r²SCAN run on CuAu-I ordered InGaAs2 (P-4m2), substitutional Si on the In site (Si_In), alternating In and Ga (001) planes (real alloy largely random), charge state +1 (remark: such values missed their lab check, which had only other elements; one k-point can split like atoms by about 0.3 eV) finished: initial-state EB(defective) − EB(pristine) for In 3d, averaged over 4 atoms 4.1 Å from the defect center = 0.25 eV, initial-state EB(defective) − EB(pristine) for Ga 2p, averaged over 7 atoms 4.1 Å from the defect center = 0.30 eV
r²SCAN run on IGZO (P2/m), pair made of substitutional Sn on the In site and a Zn vacancy defect (Sn_In–Vac_Zn), q = -1 defect on the In lattice site with d(In–O) = 2.17–2.23 Å (×6), Ga/Zn row-ordered model (remark: such values missed their lab check, which had only other elements) finished: initial-state In 3d BE shift vs. pristine bulk (one atom, 2.9 Å from defect center) = -0.18 eV, initial-state Zn 2p BE shift vs. pristine bulk (one atom, 2.9 Å from defect center) = -0.43 eV, initial-state Ga 2p BE shift vs. pristine bulk (one atom, 4.0 Å from defect center) = -0.71 eV, initial-state Zn 2p BE shift vs. pristine bulk (one atom, 4.6 Å from defect center) = -0.63 eV, initial-state Ga 2p BE shift vs. pristine bulk (one atom, 4.6 Å from defect center) = -0.69 eV
r²SCAN run on cubic indium(III) oxide, substitutional Hf on the In site (Hf_In), +1 charge state, on the indium site with 6 oxygen neighbors between 2.13 and 2.23 Å (remark: such values missed their lab check, which had only other elements) finished: initial-state EB(defective) − EB(pristine) for In 3d, averaged over 6 atoms 3.4 Å from the defect center = 0.42 eV, initial-state In 3d BE shift vs. pristine bulk (one atom, 3.9 Å from defect center) = 0.32 eV
r²SCAN run on indium(III) phosphide, P vacancy defect (Vac_P), charge state +1 (remark: such values missed their lab check, which had only other elements; one k-point can split like atoms by about 0.3 eV) finished: initial-state EB(defective) − EB(pristine) for In 3d, averaged over 2 atoms 2.1 Å from the defect center = 0.67 eV, initial-state In 3d BE shift vs. pristine bulk (one atom, 2.8 Å from defect center) = 0.87 eV, initial-state In 3d BE shift vs. pristine bulk (one atom, 2.9 Å from defect center) = 0.90 eV, initial-state EB(defective) − EB(pristine) for P 2p, averaged over 2 atoms 4.0 Å from the defect center = 0.30 eV, initial-state EB(defective) − EB(pristine) for P 2p, averaged over 4 atoms 4.1 Å from the defect center = 0.15 eV, average initial-state P 2p core-level shift (CLS, binding-energy scale) from pristine bulk for 2 atoms in the shell 4.2 Å from the defect center, lower in value of the shell's 2 environments = 0.36 eV